DFT results

r2SCAN+rVV10 predicts that Y-doped polar orthorhombic Hf₀.₅Zr₀.₅O₂ (Pca2₁) with Y on 12.5% of cation sites and charge-compensating vacancies on 3.12% of O sites ((001) film, biaxial strain ε = +2%, one Hf₁₄Zr₁₄Y₄O₆₂ quasirandom cell, lowest-lying unconstrained +P to −P path found, 32 f.u.) has a volume per cation at the transition state of 35.13 Å^3 and a theoretical Eg (at the transition state) of 4.3 eV.

r2SCAN+rVV10 predicts that wurtzite GaN with Li on 12.5% of the cation sites and P on 12.5% of the cation sites (stress-free, one quasi-random Ga36Li6P6N48 cell, uniform polarization reversal through the layered hexagonal structure) has a volume per cation at the transition state of 21.37 Å^3, an axial ratio c/a of the saddle-point configuration of 1.409 and a theoretical Eg (at the transition state) of 0.8 eV.

r2SCAN+rVV10 gives Be-doped polar orthorhombic HfO₂ (Pca2₁) with Be on 3.12% of cation sites and charge-compensating vacancies on 1.56% of O sites ((001) film, -2% biaxial strain, Hf₃₁BeO₆₃ SQS cell, homogeneous polarization switching with polar and spacer layers interchanged) a volume per cation at the transition state of 32.22 Å^3 and a theoretical Eg (at the transition state) of 4.8 eV.

r2SCAN+rVV10 gives zinc-blende-type ZnO alloyed with Ge, with cation-site fractions of 2.08% Ge and 2.08% compensating vacancies (0 GPa, Zn₄₆GeO₄₈ quasirandom supercell, single configuration) a V/N_cation of 23.38 Å^3.

r2SCAN+rVV10 predicts that tetragonal P42/nmc ZrO₂ with Ca substituting 6.25% of the cation sites and charge-compensating vacancies on 3.12% of the O sites (on a (001) polar-phase template at +2% epitaxial strain, in its own energetically favored orientation, one Zr₃₀Ca₂O₆₂ quasirandom configuration) (remark: the tetragonal cell is distorted, and is tetragonal only on average) has a V/N_cation of 35.07 Å^3 and a (σxx + σyy)/2 with z along the plane normal, tensile positive of 9.3 GPa.

r2SCAN+rVV10 gives wurtzite ZnO with Cd on 25% of the cation sites ((0001) film at +3% biaxial strain, one quasi-random Zn36Cd12O48 cell, uniform polarization reversal through the layered hexagonal structure) a volume per cation at the transition state of 23.88 Å^3, an axial ratio c/a of the saddle-point configuration of 1.380 and a theoretical Eg (at the transition state) of 1.0 eV.

r2SCAN+rVV10 gives the polar Pca2₁ phase of HfO₂ with 6.25 cat.% Sn ((111) film, biaxial strain ε = 0%, one Hf₃₀Sn₂O₆₄ quasirandom cell, lowest-lying unconstrained +P to −P path found, 32 f.u.) a volume per cation at the transition state of 33.44 Å^3 and a theoretical Eg (at the transition state) of 4.5 eV.

r2SCAN+rVV10 gives Ga-doped polar orthorhombic ZrO₂ (Pca2₁) with Ga on 6.25% of cation sites and charge-compensating vacancies on 1.56% of O sites ((001) film, biaxial strain ε = -2%, one Zr₃₀Ga₂O₆₃ quasirandom cell, lowest-lying unconstrained +P to −P path found, 32 f.u.) a volume per cation at the transition state of 32.85 Å^3 and a theoretical Eg (at the transition state) of 3.8 eV.

r2SCAN+rVV10 gives the polar Pca2₁ phase of Hf₀.₅Zr₀.₅O₂ with 6.25 cat.% Sn ((111) film, 0% biaxial strain, Hf₁₅Zr₁₅Sn₂O₆₄ SQS cell, homogeneous polarization switching via Pbcm with O crossing the cation planes) a volume per cation at the transition state of 32.90 Å^3 and a theoretical Eg (at the transition state) of 4.4 eV.

r2SCAN+rVV10 gives ZnS (wurtzite), Cd content 8.33% of cation sites (zero stress, single Zn₄₄Cd₄S₄₈ SQS, homogeneous polarization switching via the nonpolar h-BN-like phase) a volume per cation at the transition state of 39.77 Å^3, an axial ratio c/a of the saddle-point configuration of 1.466 and a theoretical Eg (at the transition state) of 1.9 eV.

r2SCAN+rVV10 predicts that non-polar orthorhombic HfO₂ (space group Pbcn) co-doped with 6.25 cat.% Y and 6.25 cat.% Ta (on a (001) polar-phase template at -2% epitaxial strain, in its own energetically favored orientation, one Hf₂₈Y₂Ta₂O₆₄ quasirandom configuration) has a V/N_cation of 36.26 Å^3 and a (σxx + σyy)/2 with z along the plane normal, tensile positive of -2.6 GPa.

r2SCAN+rVV10 gives polar orthorhombic (Pca21) HfO₂ with Sc on 3.12% of the cation sites and V on 3.12% of the cation sites (0 GPa, one Hf₃₀ScVO₆₄ quasirandom supercell, spatially uniform +P to −P switching, tetragonal pathway) a volume per cation at the transition state of 33.20 Å^3 and a theoretical Eg (at the transition state) of 2.5 eV.

r2SCAN+rVV10 predicts that polar orthorhombic (Pca21) HfO₂ with Al on 6.25% of the cation sites and Ta on 6.25% of the cation sites ((001) film, 0% biaxial strain, Hf₂₈Al₂Ta₂O₆₄ SQS cell, homogeneous polarization switching via the tetragonal phase) (remark: the tetragonal structure is distorted) has a volume per cation at the transition state of 32.86 Å^3 and a theoretical Eg (at the transition state) of 4.4 eV.

r2SCAN+rVV10 gives AlN, layered hexagonal, buckling suppressed by constraint, cation-site dopants Zn (8.33%) and Ti (8.33%) (+1% biaxial strain relative to the wurtzite phase's (0001) plane, one Al₄₀Zn₄Ti₄N₄₈ SQS cell) a V/N_cation of 19.16 Å^3, a c/a of 1.391 and a (σxx + σyy)/2 with z along the plane normal, tensile positive of -23.6 GPa.

r2SCAN+rVV10 predicts that polar orthorhombic (Pca21) ZrO₂ with Ba on 3.12% of the cation sites and Nb on 6.25% of the cation sites (0 GPa, one Zr₂₉Nb₂BaO₆₄ quasirandom supercell, spatially uniform +P to −P switching, tetragonal pathway) has a volume per cation at the transition state of 34.47 Å^3 and a theoretical Eg (at the transition state) of 3.6 eV.

r2SCAN+rVV10 gives antipolar orthorhombic (Pbca) HfO2 with K on 6.25% of the cation sites and compensating vacancies on 4.69% of the O sites (stress-free, one quasi-random Hf30K2O61 cell) a V/N_cation of 33.34 Å^3.

r2SCAN+rVV10 gives the polar Pca2₁ phase of Hf₀.₇₅Zr₀.₂₅O₂ with 6.25 cat.% Ti (zero stress, single Hf₂₃Zr₇Ti₂O₆₄ SQS, homogeneous polarization switching via Pbcm, O ions crossing the cation planes) a volume per cation at the transition state of 32.22 Å^3 and a theoretical Eg (at the transition state) of 3.5 eV.

r2SCAN+rVV10 gives Ga-doped polar orthorhombic Hf₀.₅Zr₀.₅O₂ (Pca2₁) with Ga on 12.5% of cation sites and charge-compensating vacancies on 3.12% of O sites (on a (001) polar-phase template at -2% epitaxial strain, in its own energetically favored orientation, one Hf₁₄Zr₁₄Ga₄O₆₂ quasirandom configuration) a V/N_cation of 33.32 Å^3 and a (σxx + σyy)/2 with z along the plane normal, tensile positive of -0.3 GPa.

r2SCAN+rVV10 predicts that sphalerite-type Al₀.₆₇Sc₀.₃₃N with Ca and Ti occupying 4.17% and 4.17% of the cation sublattice, respectively (0 GPa, Al₂₈Sc₁₆Ti₂Ca₂N₄₈ quasirandom supercell, single configuration) has a V/N_cation of 23.92 Å^3.

r2SCAN+rVV10 predicts that antipolar orthorhombic (Pbca) HfO2 with Ba on 6.25% of the cation sites and Mo on 6.25% of the cation sites (stress-free, one quasi-random Hf28Ba2Mo2O64 cell) has a V/N_cation of 33.74 Å^3.

r2SCAN+rVV10 predicts that polar orthorhombic (Pca21) HfO2 with Sc on 12.5% of the cation sites and compensating vacancies on 3.12% of the O sites ((001) film at -2% biaxial strain, one quasi-random Hf28Sc4O62 cell, uniform polarization reversal with the polar and spacer layers swapping roles) has a volume per cation at the transition state of 32.15 Å^3 and a theoretical Eg (at the transition state) of 4.4 eV.

r2SCAN+rVV10 gives wurtzite ZnS with Cd on 25% of the cation sites (stress-free, one quasi-random Zn36Cd12S48 cell, uniform polarization reversal through the layered hexagonal structure) a volume per cation at the transition state of 41.12 Å^3, an axial ratio c/a of the saddle-point configuration of 1.435 and a theoretical Eg (at the transition state) of 1.8 eV.

r2SCAN+rVV10 predicts that sphalerite-type Al₀.₇₅Sc₀.₂₅N with Mg and Zr occupying 2.08% and 2.08% of the cation sublattice, respectively (0 GPa, Al₃₄Sc₁₂ZrMgN₄₈ quasirandom supercell, single configuration) has a V/N_cation of 22.93 Å^3.